DFT results

Calculations on the Zn-Zn pair (Zn_Si–Zn_Si) in silicon (Si) (charge +1, spin 1/2, about C2h symmetry, nucleus: Si with 4 Si at 2.33 to 2.36 Å, 3.81 Å from the atom with the most spin, mean of 4 alike) with PBEsol on HSE06 geometries (remark: probably depends on the cell's size; sensitive to the k-mesh) yield a Voronoi spin population of the atom of 0.011 electrons. Calculations on a vacancy of Hf next to a vacancy of O in HfZrO4 (Pc) (polar orthorhombic phase, Hf and Zr in alternate (001) planes, charge -1, spin 1/2, on the O site with 2 Hf and 1 Zr at a mean 2.11 Å, about C1 symmetry, nucleus: Hf with 8 O at 2.05 to 2.70 Å, 2.7 Å from the atom with the most spin) with DD-PBE0 on HSE06 geometries (remark: this charge is never the stable one) yield a Voronoi spin population of the atom of -0.008 electrons. With r2SCAN on HSE06 geometries, we obtain for interstitial Mo (Mo_i) in baddeleyite-type hafnia (charge -3, spin 1/2, about C1 symmetry, nucleus: Hf with 7 O at 2.04 to 2.25 Å, 4.4 Å from the atom with the most spin) (remark: this charge is never the stable one) a Voronoi spin population of the atom of 0.010 electrons. With DFT-HSE06, we obtain for Cu substituting for Ti (Cu_Ti) in tetragonal STO (charge -1, spin 1, about C1 symmetry, nucleus: Ti with 6 O at 1.91 to 2.01 Å, 3.9 Å from the atom with the most spin, mean of 3 alike) (remark: some of the distortion may be the host's own) a Voronoi spin population of the atom of 0.013 electrons, a PAW-sphere s spin population of the atom of 0.002 electrons, a p contribution to the site's PAW-sphere spin magnetisation of 0.006 electrons and a Nd↑ − Nd↓ in the atom's PAW sphere of 0.010 electrons. With DFT-HSE06, we obtain for N substituting for O (N_O) in alpha-quartz silicon dioxide (#154) (charge +1, spin 1, about C1 symmetry, nucleus: Si with 3 O at 1.58 to 1.59 Å and 1 N at 1.80 Å, 1.8 Å from the atom with the most spin) (remark: HSE06, which gave the structure, may spread the hole too far) a Voronoi spin population of the atom of -0.004 electrons, a PAW-sphere s spin population of the atom of -0.005 electrons, a p contribution to the site's PAW-sphere spin magnetisation of -0.013 electrons and a Nd↑ − Nd↓ in the atom's PAW sphere of 0.001 electrons. Calculations on Pt substituting for Si (Pt_Si) in β-silicon nitride (#176) (charge +1, spin 1/2, about Cs symmetry, nucleus: Pt with 4 N at 1.84 to 2.00 Å, part of the defect and with the most spin) with DD-PBE0 on HSE06 geometries yield a Voronoi spin population of the atom of 0.394 electrons. With PBEsol on HSE06 geometries, we obtain for a P self-interstitial (P_i) in indium(III) phosphide (InP) (charge +2, spin 1/2, about C3v symmetry, nucleus: In with 4 P at 2.54 to 2.63 Å, 3.42 Å from the atom with the most spin, mean of 3 alike) (remark: this charge is never the stable one) a Voronoi spin population of the atom of 0.020 electrons. Calculations on interstitial H (H_i) in gallium(III) phosphide (GaP) (charge 0, spin 1/2, about C3v symmetry, nucleus: P with 4 Ga at 2.35 to 2.36 Å, 4.52 Å from the atom with the most spin, mean of 6 alike) with r2SCAN on HSE06 geometries (remark: this charge is never the stable one) yield a Voronoi spin population of the atom of 0.007 electrons. With DD-PBE0 on HSE06 geometries, we obtain for a Si self-interstitial (Si_i) in zinc blende GeSi (an ordered alloy, charge +1, spin 1/2, about C1 symmetry, nucleus: Ge with 5 Si at 2.39 to 2.76 Å and 2 Ge at 2.49 to 2.77 Å, part of the defect, 2.39 Å from the atom with the most spin) (remark: this charge is never the stable one; sensitive to the k-mesh) a Voronoi spin population of the atom of 0.057 electrons. Calculations on Co substituting for Si (Co_Si) in 4H-silicon carbide (4H polytype, charge -1, spin 2, on the hexagonal site of Si, about Cs symmetry, nucleus: Co with 4 C at 1.98 to 2.00 Å, part of the defect and with the most spin) with DFT-HSE06 (remark: the ground state is unsure) yield a Voronoi spin population of the atom of 2.837 electrons, a PAW-sphere s spin population of the atom of 0.009 electrons, a p contribution to the site's PAW-sphere spin magnetisation of 0.164 electrons and a Nd↑ − Nd↓ in the atom's PAW sphere of 2.579 electrons. With r2SCAN on HSE06 geometries, we obtain for F substituting for O (F_O) in rutile titania (charge 0, spin 1/2, about Cs symmetry, nucleus: O with 3 Ti at 1.88 to 2.02 Å, 2.02 Å from the atom with the most spin) a Voronoi spin population of the atom of 0.012 electrons. With DD-PBE0 on HSE06 geometries, we obtain for an O monovacancy (V_O) in zircon-type hafnium orthosilicate (charge -1, spin 1/2, about Cs symmetry, nucleus: Si with 3 O at 1.69 Å, 2.91 Å from the atom with the most spin) (remark: this charge is never the stable one) a Voronoi spin population of the atom of 0.093 electrons. With PBEsol on HSE06 geometries, we obtain for Cu on Si's site in Si2N2O (Cmc21) (charge 0, spin 3/2, about C1 symmetry, nucleus: Si with 1 O at 1.61 Å and 3 N at 1.70 to 1.75 Å, 3.11 Å from the atom with the most spin) a Voronoi spin population of the atom of 0.011 electrons. With DD-PBE0 on HSE06 geometries, we obtain for N substituting for O (N_O) in rutile stannic oxide (charge 0, spin 1/2, about C2v symmetry, nucleus: Sn with 6 O at 2.04 to 2.07 Å, 4.7 Å from the atom with the most spin) a Voronoi spin population of the atom of -0.001 electrons. Calculations on P on O's site in wurtzite ZnO (P63mc) (charge 0, spin 1/2, about C1 symmetry, nucleus: P with 4 Zn at 2.26 to 2.29 Å, part of the defect and with the most spin) with DD-PBE0 on HSE06 geometries yield a Voronoi spin population of the atom of 0.544 electrons. Calculations on the Ge-H pair (Ge_Al–H_i) in corundum (aluminum oxide) (charge +1, spin 1/2, about C1 symmetry, nucleus: O with 3 Al at 1.85 to 1.99 Å and 1 Ge at 1.93 Å, 1.93 Å from the atom with the most spin) with r2SCAN on HSE06 geometries (remark: this charge is never the stable one) yield a Voronoi spin population of the atom of 0.122 electrons.